amorphous In-Ga-Zn oxide (In:Ga:Zn = 5:1:3), O atom (bonded to 1 Ga and 2 Zn at 1.84 to 1.95 Å), defect-free, quenched sample 3 by HSE06 on r2SCAN geometries (remark: such values missed their lab check; a learned potential made the glass) => ¹⁷O NMR quadrupolar coupling parameter C_Q 4.39 MHz
atomic H adsorbed on Ru/Si-terminated CsCl-type RuSi(110) by rev-vdW-DF2 => shortest H–Ru bond length between adsorbate and surface 1.64 Å
adsorbed layer of SiH on Si-terminated C54-TiSi2(111), slab cell with a surface area of 1.36 nm² by r2SCAN+rVV10//rev-vdW-DF2 (remark: not checked against measurements; the surface itself rearranges; lies above a mixture of thinner and denser layers in rev-vdW-DF2) => average formation energy per adsorbate at a coverage of 2.2 nm⁻², relative to gas-phase SiH4 and H2 -0.27 eV
diamond cubic Si (space group Fd-3m), Nb on Si's site, charge -1, spin 1, about Td symmetry, nucleus: Nb with 4 Si at 2.50 Å, part of the defect and with the most spin by r2SCAN on HSE06 geometries (remark: not checked against measurements) => ⁹³Nb quadrupole coupling constant e²Qq/h 0.00 MHz
bare rutile SnO2(110), recoil ejection of O from the surface, 6.169 eV primary knock-on atom O in the topmost position, 2 O–Sn bonds to the slab, directed along the normal toward vacuum, 1.29 nm² cell, 0 K, one simulation by r2SCAN molecular dynamics => potential energy change at 6.53 fs 1.65 eV, potential energy change at 14.99 fs 3.75 eV, potential energy change at 26.75 fs 4.81 eV, potential energy change at 40.36 fs 5.38 eV, potential energy change at 61.36 fs 5.41 eV
PdAl(201) surface (space group P213, no. 198), outer planes as cut: Al/Al/Al/Al at depths of 0.0/0.3/0.7/1.0 Å by r2SCAN+rVV10//rev-vdW-DF2 (remark: not checked against measurements) => work function Φ 4.18 eV
reconstructed fluorinated wurtzite ZnO(10-10) surface bearing F, after replacement of 3.0 O atoms per nm² with 2 F each, reaction O(surface) + F2(g) → 2 F(surface) + 1/2 O2(g), 1.34 nm² slab cell by HSE06//r2SCAN+rVV10 (remark: not checked against measurements; a rebuilt layer, which a real surface needn't reach) => average reaction energy from zero to this coverage -4.43 eV
bare Si(001)-2×1 surface with one C atom buried just below the reaction site, reaction PH3(g) → PH2* + H* (dissociative adsorption) at the two atoms of one dimer (bare Si and bare Si), in-plane supercell area 2.36 nm² by rev-vdW-DF2//r2SCAN+rVV10 (remark: r2SCAN+rVV10 missed its lab check on barriers; the adsorbed state is at another site) => activation energy from the adsorbed state 0.69 eV
an isolated pair of neutral N and Kr atoms, lowest electronic state found, relative to the separate atoms by scalar-relativistic Hartree-Fock (remark: not checked against measurements) => interaction energy at a separation of 0.125 Å 11783.7 eV, interaction energy at a separation of 0.15 Å 8486.5 eV, interaction energy at a separation of 0.2 Å 4900.0 eV, interaction energy at a separation of 0.25 Å 3164.6 eV, interaction energy at a separation of 0.3 Å 2138.7 eV, interaction energy at a separation of 0.35 Å 1466.3 eV
an extra Ir atom in amorphous HfO2, charge 0, mean over cells by r2SCAN+rVV10 on r2SCAN geometries (remark: not checked against measurements; a learned potential made the glass; a lower path may be missing) => migration energy barrier to a distance of 10 Å, referenced to the lowest site 3.06 eV
the gas-phase oxidative addition Co(CO)3 + Si2H6 → Co(SiH3)2(CO)3 by PW6B95-D3(BJ)//ωB97X-D3(BJ) (remark: the same calculation in ωB97M-V missed its lab check on transition metals' reaction enthalpies; the bond is only partly broken in the product) => enthalpy change from reactants to products at 298 K -64.5 kJ mol⁻¹
intermediate in the aqueous cleavage of the Si-Si bond of Si(AsH2)(SiH3)(OH)-SiH3 (a cluster model of silicon with arsenic) by F⁻, 3 further explicit waters, etchant at 1 mol/L, associative path; at this point: adduct by ωB97M-V/SMD//B3LYP-D4 => Wiberg bond index (WBI) for the Si-Si bond to the departing group 0.93, intrinsic atomic orbital partial charge on the central silicon atom 0.87 e, net atomic charge of the leaving Si from IAO population analysis 0.30 e, Wiberg bond order (WBO) of the new silicon–fluorine bond 0.39